According to DD-PBE0 on HSE06 geometries, interstitial N in alpha-quartz SiO2 in P3221 (charge 0, spin 1/2, about C1 symmetry, nucleus: O with 1 N at 1.31 Å, part of the defect and with the most spin) has an isotropic ¹⁷O hyperfine coupling a of -61.0 MHz, an axial ¹⁷O hyperfine coupling b (A∥ = a + 2b) of -105 MHz, a quadrupole coupling eQVzz/h of ¹⁷O of 15.8 MHz and a net spin on the atom (in its Voronoi cell) of 0.602 electrons.
According to hybrid DFT (HSE06), a missing Hf atom in monoclinic hafnium dioxide (charge -3, spin 1/2, about C1 symmetry, nucleus: O with 4 Hf at 2.17 to 2.29 Å and 1 O at 2.20 Å, 2.2 Å from the atom with the most spin) (remark: this charge is never the stable one) has an isotropic ¹⁷O hyperfine coupling a of -59.0 MHz, an axial ¹⁷O hyperfine coupling b (A∥ = a + 2b) of -33.0 MHz, a quadrupole coupling eQVzz/h of ¹⁷O of -2.87 MHz, a field-gradient asymmetry η of 0.17, a net spin on the atom (in its Voronoi cell) of 0.195 electrons and a net s spin on the atom (in its PAW sphere) of 0.008 electrons.
At the DD-PBE0 on HSE06 geometries level, F on O's site next to a vacancy of Al in alpha-Al2O3 in R-3c (charge -1, spin 1/2, about C1 symmetry, nucleus: O with 3 Al at 1.87 to 1.94 Å, with the most spin) shows an isotropic ¹⁷O hyperfine coupling a of -59.3 MHz, an axial ¹⁷O hyperfine coupling b (A∥ = a + 2b) of -128 MHz, a quadrupole coupling eQVzz/h of ¹⁷O of -14.0 MHz and a net spin on the atom (in its Voronoi cell) of 0.832 electrons.